Calculated properties

We ran PBEsol on SnGe3Si6 (I-4m2) and found that its Hill-averaged shear modulus G$_{H}$ is 52.60 GPa, its modulus of elasticity (Hill average) is 129.1 GPa, its elastic modulus C$_{11}$ is 157.1 GPa, its elastic modulus C$_{12}$ is 26.70 GPa and its elastic modulus C$_{13}$ is 52.58 GPa.